Simulation summary

nitrogen incorporated in place of oxygen in the amorphous In2O3 network, O site, d(O–In) = 2.17, 2.18, 2.29, 2.37 Å in the pristine structure; HSE06 (relaxed in HSE06) (remark: a learned potential made the glass; not checked against measurements, and a related check on crystals missed; the RPA puts such levels lower in energy; one site in one model); transition level below conduction band (+1/-1) -0.12 eV
NH2/NH-terminated β-Si3N4(0001) (6.0 NH2/nm², 6.0 NH/nm²), etch step (*N)2ZrF2 + H2O(g) → (*N)ZrF2(OH) + *NH (H2O breaking the Zr-N back bond; once the site has reacted with 1 HF; Zr in place of the reacting Si atom; the site also has a dative bond to *NH; the site also has a dative bond to *NH2), supercell cross-section 1.50 nm²; transition-state theory on RPBE//r2SCAN+rVV10 (remark: r2SCAN+rVV10 missed its lab check on barriers); log10 of the rate of crossing the barrier in s⁻¹ (from the gas at 1 Torr, per free site, 25 °C) -24.8; log10 of the rate of crossing the barrier in s⁻¹ (from the gas at 1 Torr, per free site, 250 °C) -13.5; log10 of the rate of crossing the barrier in s⁻¹ (from the gas at 1 Torr, per free site, 600 °C) -7.4; log10 of the rate constant of crossing the barrier in s⁻¹ (from the adsorbed state, 25 °C) -17.2
HfO2 (polar orthorhombic, No. 29) doped with La and Ta on 3.12% and 3.12% of the cation sites respectively, at zero stress, single quasirandom Hf30LaTaO64 supercell without domain walls, tensor axes: 1 long axis, 3 along P (P = 0 in fluorite); PBEsol (remark: not checked against measurements); piezoelectric constant e33 -1.43 C/m²; piezoelectric constant e31 -1.72 C/m²; piezoelectric constant e32 -1.42 C/m²; piezoelectric constant e15 -0.24 C/m²; piezoelectric constant e24 0.71 C/m²
a-InGaZnO4, O atom (neighbours Ga at 1.87 Å (which has 4 O), Ga at 1.90 Å (4 O), In at 2.13 Å (5 O); 2.42 Å from the defect) at an O vacancy (charge +2; the missing O was bonded to 3 In and 1 Ga; nearest metals In at 2.2 Å, Ga at 2.4 Å, In at 2.4 Å, In at 2.6 Å and Ga at 3.4 Å); r2SCAN with half a core hole (remark: such values missed their lab check; a learned potential made the glass); shift of the onset of the O K-edge absorption (relative to the same atom without the defect) 0.10 eV; shift of the centroid of the O K-edge absorption (relative to the same atom without the defect) -0.38 eV